[BLYP] FeN2 (space group Pnnm), Zn_Fe, 1/8 substitution: density of states within about 0.4 eV of the Fermi level = 0.773 states/eV per atom
[r²SCAN] Sc4Ru2NiGa (space group R-3m), V_Ga^{0}, 32-atom simulation cell: density of states within about 0.4 eV of the Fermi level = 0.510 states/eV per atom
[LDA] Pd2Te2SeS, Br_Se in a sheet, 1/4 substitution: density of states within about 0.4 eV of the Fermi level = 0.483 states/eV per atom
[LDA] Li3SrNb4O12 (space group Im-3): density of states within about 0.4 eV of the Fermi level = 0.143 states/eV per atom
[PBEsol] SnSi5C4Ge2 (space group Pm), neutral Si vacancy (site 2 of 5), 24-atom cell (remark: doubtful): density of states within about 0.4 eV of the Fermi level = 0.145 states/eV per atom
[HSE12] Ni5Sb2 (space group P-1): density of states within about 0.4 eV of the Fermi level = 0.376 states/eV per atom
[r2SCAN+D3(BJ)] TiSbTe (space group C2/m), Sb_Ti^{0}, 30-atom simulation cell: density of states within about 0.4 eV of the Fermi level = 0.357 states/eV per atom
[PBEsol] Nb2Cr (space group I4/mmm), Nb_Cr^{0}, 27-atom simulation cell: density of states within about 0.4 eV of the Fermi level = 1.095 states/eV per atom
[HSEsol] Ti3InO (space group Cmcm): density of states within about 0.4 eV of the Fermi level = 0.407 states/eV per atom
[SG4] NbMo2RuN4 (space group P3m1): density of states within about 0.4 eV of the Fermi level = 0.529 states/eV per atom
[rev-vdW-DF2] MnFe6Ga (space group P-6m2) (remark: doubtful): density of states within about 0.4 eV of the Fermi level = 1.071 states/eV per atom, spin polarisation near the Fermi level = 0.14 %, largest spin moment on one atom = 2.443 μB
[r²SCAN] CuPS (space group Pnma): density of states within about 0.4 eV of the Fermi level = 0.077 states/eV per atom
[GFN1-xTB (tight binding)] GeSi3C (space group Cm), neutral C vacancy (next to 1 Ge and 3 Si), 40-atom cell: density of states within about 0.4 eV of the Fermi level = 0.255 states/eV per atom
[optB88-vdW] BaNi2SnSb (space group P4/nmm): density of states within about 0.4 eV of the Fermi level = 0.697 states/eV per atom
[PBEsol] CoMnO3 (space group R-3), neutral Mn interstitial, 40-atom cell: density of states within about 0.4 eV of the Fermi level = 0.574 states/eV per atom, spin polarisation near the Fermi level = 65.52 %, net spin moment of the cell = 4.999 μB, largest spin moment on one atom = 2.431 μB
[LDA] Rh3Pt13 (space group Amm2), V_Rh^{0} (next to 11 Pt and 1 Rh), 32-atom simulation cell: density of states within about 0.4 eV of the Fermi level = 1.558 states/eV per atom
[optPBE-vdW] TiTaN (space group P3m1): density of states within about 0.4 eV of the Fermi level = 0.337 states/eV per atom
[PBEsol] ZrAl8B18 (space group C2/m), two dopants in close proximity: density of states within about 0.4 eV of the Fermi level = 0.137 states/eV per atom, interaction energy of the pair (negative for attraction) = -0.280 eV
[r²SCAN] NbMnPd2 (space group P4/mmm): density of states within about 0.4 eV of the Fermi level = 0.460 states/eV per atom, spin polarisation near the Fermi level = -79.29 %, largest spin moment on one atom = 3.513 μB
[r²SCAN] NbMoSi (space group P31m): density of states within about 0.4 eV of the Fermi level = 0.388 states/eV per atom
[optB86b-vdW] AgCu15Al4 (space group P4/mmm), Ge_Al (site 2 of 2), 25% Ge-doped: density of states within about 0.4 eV of the Fermi level = 0.293 states/eV per atom
[PBEsol] La2Ir4InAs3 (space group P-4m2), Si_As (8-fold site), 1/12 substitution: density of states within about 0.4 eV of the Fermi level = 0.520 states/eV per atom
[r²SCAN] C11b Cr2Al (space group I4/mmm), Lu_Cr, 1/18 substitution: density of states within about 0.4 eV of the Fermi level = 0.726 states/eV per atom
[PBEsol] FeRh2Co (space group I-4m2), V_Rh^{0} (site 2 of 2), 32-atom simulation cell: density of states within about 0.4 eV of the Fermi level = 1.412 states/eV per atom, spin polarisation near the Fermi level = -2.41 %, net spin moment of the cell = 34.61 μB, largest spin moment on one atom = 2.632 μB